Calculated properties

SiMe3(NMe2) adsorbed on β-Si3N4(0001) with 6.0 NH2 and 6.0 NH per nm², coverage 0.67 × 10¹⁴ cm⁻², molecular state; CCSD(T)-corrected RPA+rSE//r²SCAN+rVV10 (remark: not checked against measurements); adsorbate binding energy E$_{b}$ (more negative = stronger binding) -0.46 eV
RhCp(CO)2 adsorbed on Rh(111) precovered with 5.1 H per nm², 1.57 nm² cell; RPBE//rev-vdW-DF2 (remark: the same calculation in rev-vdW-DF2 missed its lab check on clean surfaces); adsorption energy ΔE$_{ads}$ (exothermic negative) -1.32 eV
AlMe3 adsorbed on hydroxylated rutile SnO2(110), with 4.7 terminal OH and 4.7 bridging OH per nm², coverage 0.78 per nm², intact; HSE06-D3//r²SCAN+rVV10 (remark: not checked against measurements; depends on the slab's thickness; counts from the monomer, though the vapour can be largely dimers; at best metastable, as a reacted form is lower in r2SCAN+rVV10); adsorbate binding energy E$_{b}$ (more negative = stronger binding) -1.37 eV
HfBr$_{4}$ adsorbed on amorphous SiO$_{2}$ functionalized with Si-CH$_{3}$ groups at 4.1 per nm², coverage 0.69 × 10¹⁴ cm⁻², molecular state; RPBE-D3//r²SCAN+rVV10 (remark: not checked against measurements; one small patch, and a learned potential made the glass); adsorbate binding energy E$_{b}$ (more negative = stronger binding) -0.65 eV
AlMe3 adsorbed on Ge(110), with one H on each top Ge atom, coverage 0.74 per nm², intact; HSE06-D3//r²SCAN+rVV10 (remark: not checked against measurements; counts from the monomer, though the vapour can be largely dimers); adsorbate binding energy E$_{b}$ (more negative = stronger binding) -0.59 eV
H$_{2}$O on the Si-terminated tetragonal MoSi$_{2}$(112) surface at an initial O coverage of 14.5 atoms/nm², slab cell with a surface area of 1.24 nm²; r²SCAN+rVV10//rev-vdW-DF2 (remark: the same calculation in rev-vdW-DF2 missed its lab check on clean surfaces; the surface itself rearranges; the layer has a lower arrangement that the search missed; may include a further rebuilding of the surface); adsorption energy ΔE$_{ads}$ (exothermic negative) -1.42 eV; adsorption energy difference from the bare surface (positive if weaker) -0.86 eV
ZrCl$_{4}$ on the bare (001) surface of TiSi$_{2}$ in the C54 structure, coverage 0.64 × 10¹⁴ cm⁻², molecular state; rev-vdW-DF2 (remark: not checked against measurements; partly dissociated, with a bond stretched by over 18%; the thin slab distorts; the surface is metastable, as it has a lower form); adsorbate binding energy E$_{b}$ (more negative = stronger binding) -3.83 eV
NO adsorbed on Ru(0001); rev-vdW-DF2 (remark: this method missed its lab check); adsorption energy ΔE$_{ads}$ (exothermic negative) -2.86 eV; formation energy referenced to gas-phase NH$_{3}$, H$_{2}$O and H$_{2}$ 1.35 eV
HCN(ads) on NiAl(110) with Al/Ni termination; r²SCAN+rVV10//rev-vdW-DF2 (remark: the same calculation in rev-vdW-DF2 missed its lab check); adsorption energy ΔE$_{ads}$ (exothermic negative) -1.52 eV; formation energy referenced to gas-phase CH$_{4}$, NH$_{3}$ and H$_{2}$ 2.06 eV
TiBr$_{4}$ adsorbate on a hydroxylated TiO$_{2}$(001) anatase surface with a terminal OH coverage of 4.7 per nm², coverage 0.78 × 10¹⁴ cm⁻², molecular state; r²SCAN+rVV10 (remark: not checked against measurements; the real surface's reconstruction is left out); adsorbate binding energy E$_{b}$ (more negative = stronger binding) -0.95 eV
SiMe2(NMe2)2 adsorbed on Si0.5Ge0.5(100)-(2×1), with one H on each dimer atom, coverage 0.82 per nm², intact; ωB97M-V//r²SCAN+rVV10 (remark: not checked against measurements; one random arrangement of the alloy); adsorbate binding energy E$_{b}$ (more negative = stronger binding) -0.66 eV
EtOH adsorbed on Si(100)-(2×1), with one OH and one H on each dimer, and every OH on the same side of the row, coverage 0.85 × 10¹⁴ cm⁻², molecular state; ωB97M-V//r²SCAN+rVV10 (remark: not checked against measurements); adsorbate binding energy E$_{b}$ (more negative = stronger binding) -0.77 eV
HCHO on fluorinated m-HfO$_{2}$($\bar{1}$11), surface F density 18.3 × 10¹⁴ cm⁻², coverage 0.76 × 10¹⁴ cm⁻², molecular state; r²SCAN+rVV10 (remark: not checked against measurements; the surface is metastable, as it has a lower form; a bond of the surface opens); adsorbate binding energy E$_{b}$ (more negative = stronger binding) -1.02 eV
cyclo[CH2CH2CH2CH2CH2CH2] adsorbed on Al-terminated γ-TiAl(110); RPBE//rev-vdW-DF2 (remark: the same calculation in rev-vdW-DF2 missed its lab check); adsorption energy ΔE$_{ads}$ (exothermic negative) 0.17 eV; E$_{form}$ using CH$_{4}$ gas and H$_{2}$ gas as references 4.88 eV
BF3 adsorbed on TiN(111), with a full layer of O in the places of the next N, and H on one O in three, coverage 1.08 per nm², intact; vdW-DF2 (remark: not checked against measurements; an idealized termination); adsorbate binding energy E$_{b}$ (more negative = stronger binding) -1.02 eV
CH$_{3}$ adsorbed on the ScSi (010) face terminated by scandium and silicon (c axis shortest, b axis longest); r²SCAN+rVV10//rev-vdW-DF2 (remark: the same calculation in rev-vdW-DF2 missed its lab check; the program warned about an electronic state); adsorption energy ΔE$_{ads}$ (exothermic negative) -2.22 eV; E$_{form}$ using CH$_{4}$ gas and H$_{2}$ gas as references 0.13 eV